DFT results

crystal, case, method, remark, result
the reaction Al(CH3)2Cl* → Al(CH3)Cl* + CH3* on Al-terminated θ-CuAl2(001) precovered with 8.2 Cl per nm², 1.46 nm² cell, harmonic transition-state theory on r2SCAN+rVV10//rev-vdW-DF2, "the same calculation in rev-vdW-DF2 missed its lab check on clean surfaces' barriers; the surface itself rearranges; the layer rearranges into a higher form than its reference, and a lower one may exist; only an estimate, as no saddle converged; may be too fast, as any rise to the separated fragments isn't counted", "200 °C forward rate constant, log10(k/s⁻¹) -9.6; 300 °C forward rate constant, log10(k/s⁻¹) -6.3; 400 °C forward rate constant, log10(k/s⁻¹) -4.0; log10 of the probability of reaction per impinging gas molecule at 300 °C, provided the layer does not block it -19.7"
reaction HI* → H* + I* on Ni-terminated δ-Ni2Si(100) (axes b < a < c) precovered with 6.7 I per nm², periodic surface cell of 1.05 square nanometres, harmonic transition-state theory on r2SCAN+rVV10//rev-vdW-DF2, "the same calculation in rev-vdW-DF2 missed its lab check on clean surfaces' barriers; the barrier may be too high, as the path starts above the reactants' lowest state; the saddle is mainly another motion than the bond's breaking", "200 °C forward rate constant, log10(k/s⁻¹) 12.0; 300 °C forward rate constant, log10(k/s⁻¹) 12.1; 400 °C forward rate constant, log10(k/s⁻¹) 12.2; log10 of the reverse rate constant in s⁻¹ at 300 °C, per site at unit coverages 3.6"